DFT results

Task: estimate the DFT-HSE06 result for the (0001) surface of TaSn2 (P6222) (12.3 Å film).
Answer: work function Φ 4.29 eV

Q: What does DFT-r2SCAN give for a (100) film of Ag2Sn (about 7 Å thick, with Bi for the outermost Sn)?
A: The work function Φ is 4.26 eV.

Q: What does mBEEF give for the (100) surface of SrPd4In6 (I-42m, No. 121) (d_slab = 10.5 Å)?
A: The work function Φ is 4.26 eV.

Task: estimate the DFT-PBEsol result for the (100) surface of NbMo (P4/nmm, No. 129) (d_slab = 9.0 Å).
Answer: work function Φ 4.49 eV

Task: estimate the DFT-HSE06 result for the (001) surface of Rh2Sn (Pnma) (16.0 Å film).
Answer: work function Φ 4.48 eV

Q: What does DFT-r2SCAN give for a (110) film of Pd2AuZn (about 9 Å thick, with Cu for the outermost Au)?
A: The work function Φ is 4.70 eV.

Q: What does MS-B86bl give for the (0001) surface of IrPt3Sb8 (R-3, No. 148) (d_slab = 11.2 Å)?
A: The work function Φ is 4.42 eV.

Q: What does DFT-PBEsol give for the (110) surface of VCr8 (I4/mmm, No. 139) (d_slab = 12.0 Å)?
A: The work function Φ is 4.90 eV.

Task: estimate the DFT-PBEsol result for the (100) surface of Ni2SnSb (Pmmn, No. 59) (d_slab = 11.9 Å).
Answer: work function Φ 4.65 eV

Q: What does HISS give for the (10-10) surface of La6IrSn2 (P-62m, No. 189) (d_slab = 14.7 Å)?
A: The work function Φ is 2.47 eV.

Q: What does HSE12s give for the (100) surface of HfTi2Si2 (P4/mbm, No. 127) (d_slab = 6.9 Å)?
A: The work function Φ is 3.98 eV.

Q: What does DFT (LDA) give for a thin film exposing the (010) face of TiNb3Ga2 (around 13 Å in thickness, indices relative to the ordered structure's axes, outermost Ga exchanged for Zn)?
A: The work function Φ is 3.64 eV.

Q: What does WC give for the (10-10) surface of ScAu5 (P-62m, No. 189) (d_slab = 13.0 Å)?
A: The work function Φ is 4.76 eV.

Task: estimate the DFT-PBEsol result for the (100) surface of Sc2AlSi2 (P4/mbm) (13.1 Å film).
Answer: work function Φ 3.59 eV

Q: What does DFT (LDA) give for a 2D slab of Hf2TiTe6 (C2/m, No. 12) (1L)?
A: The work function Φ is 5.09 eV.

Q: What does vdW-DF-C09 give for the (11-20) surface of BaLaAu2Sn2 (P-3m1, No. 164) (d_slab = 9.6 Å)?
A: The work function Φ is 3.29 eV.

Task: estimate the r2SCAN+SOC result for the (110) surface of RhInBi (F-43m) (16.0 Å film).
Answer: work function Φ 4.36 eV

Q: What does DFT-r2SCAN give for the (100) surface of SrNbO3 (I4/mcm) (8.5 Å film)?
A: The work function Φ is 2.67 eV.

Q: What does DFT-PBEsol give for the (010) surface of CaLaNiCu (Amm2, No. 38) (d_slab = 7.9 Å)?
A: The work function Φ is 3.12 eV.

Task: estimate the DFT-PBEsol result for the (001) surface of NiFe2Se4 (C2/m, No. 12) (d_slab = 15.6 Å).
Answer: work function Φ 4.91 eV

Task: estimate the DFT (LDA) result for the (001) surface of Pt2Ag (P21/m, No. 11) (d_slab = 8.3 Å).
Answer: work function Φ 5.06 eV

Task: estimate the r2SCAN+rVV10 result for the (11-20) surface of NiAgCu5 (R3m, No. 160) (d_slab = 3.9 Å).
Answer: work function Φ 4.44 eV

Q: What does DFT-HSE06 give for the (110) surface of TaNiAl2 (P4/mmm, No. 123) (d_slab = 10.0 Å)?
A: The work function Φ is 4.42 eV.

Q: What does SG4 give for the (001) surface of NbNiSi (Pnma, No. 62) (d_slab = 10.5 Å)?
A: The work function Φ is 4.04 eV.